rev-vdW-DF2 gives the band of the O-H stretch of OH bonded to Hf (the highest in wavenumber of 3 such; one mode per cell) at the reacting site before the step Hf-O-H* + SiMe3(NMe2) → Hf-O-SiMe3* + HNMe2 (earlier: HfCl4 binds at O-H and loses Cl as HCl, then H2O replaces the grafted group's Cl with OH, releasing HCl (three times)) on alpha-cristobalite SiO₂ (101) surface carrying 4.9 × 10¹⁴ single silanols/cm² (cell covering 1.6 square nanometres) (remark: not checked against measurements) an integrated IR absorption intensity per cell, polarised along the surface normal of 100 km/mol.